When a surface Ga atom (bonded to 3 O, and to N of the adsorbate; 1.1 Å below the adsorbate-free surface's top heavy atom) beside the adsorbed product of the step O-Hf(NEtMe)3* + H2O → O-Hf(NEtMe)2(OH)* + HNEtMe (earlier: Hf(NEtMe)4 binds at O-H and loses NEtMe as HNEtMe) on am-InGaZnO$_{4}$ with a surface OH concentration of 6.9 per nm² (θ = 0.86 nm⁻²) is calculated with HSE06 ΔSCF on r2SCAN+rVV10 geometries (remark: its lab check passed, but had no case like this; one small patch, and a learned potential made the glass; the surface is metastable, as it has a lower form; the product may have lower forms), the E$_{B}$(Ga 2p3/2) − E$_{B}$(substrate Ga 2p3/2) is 0.19 eV.
When a surface Ga atom (bonded to 3 N, and to C of the adsorbate; 0.1 Å above the adsorbate-free surface's top heavy atom) beside intact adsorbed AlMe3 on clean GaN(10$\bar{1}$0) (θ = 1.01 nm⁻²) is calculated with PBEsol ΔSCF on r2SCAN+rVV10 geometries (remark: its lab check passed, but had no case like this; partly dissociated, with a bond stretched by over 18%; at best metastable, as a reacted form is lower), the E$_{B}$(Ga 2p3/2) − E$_{B}$(substrate Ga 2p3/2) is -0.22 eV.